Computed values

Calculations on the (010) surface of Ti3IrO in Cmcm with r²SCAN yield a work function of 3.6 eV.